First-principles data

formula; symmetry; case; theory; remark; result
VHf₂NbC₄; Pmmm, No. 47; ε_biax = -1% in the (001) plane; TPSS; -; calculated E_gap 0.00 eV
Ru5NiGe3Si3; Imm2; +2.4% uniaxial strain along [010]; PBEsol+SOC; -; near-Fermi-level density of states (DOS, window half-width ≈ 0.4 eV) 0.425 states/eV per atom
Zr3WN4; P-6m2; -; PET-OMAD-S (machine-learned potential); -; E_form -1.50 eV per atom
ordered FeNi₂Ge₀.₅Si₀.₅; P4/mmm, No. 123; -; DFT (LDA); -; mean atomic volume 10.6 Å³ per atom
B2 NiAl; -; uniaxial [111] strain of +1%; DFT (LDA); -; lowest optical-branch frequency at the BZ center (negative for an imaginary mode) 304.5 1/cm
Bi₂Te₃; -; ultrathin sheet; DFT-PBEsol; -; CBM depth below vacuum 4.44 eV
ZrNb₅CN₅; P3m1, No. 156; -; PET-OMat-S (machine-learned potential); -; bulk modulus B 297 GPa
ordered Cd₀.₂₅Mg₀.₂₅Zn₀.₅Se; P-42m, No. 111; ε_biax = +1.6% in the (110) plane; DFT-PBE; doubtful; "relative permittivity ε_r (electronic contribution, averaged over directions) 6.755; mean long-wavelength refractive index 2.599"